Computed values

Calculations on the O-site Cl dopant in amorphous InGaZnO (In/Ga/Zn = 1/4/1) with DD-PBE0 (remark: a learned potential made the glass; not checked against measurements; the sites that gave a value needn't be typical) yield a standard deviation over sites of the reaction energy for filling the O vacancy from ½Cl2 (charge 0 when empty, +1 when filled, Fermi level at the CBM) of 0.57 eV and a standard deviation over sites of the reaction energy for filling the O vacancy from ½Cl2 (charge +2 when empty, +1 when filled, Fermi level at the CBM) of 0.68 eV.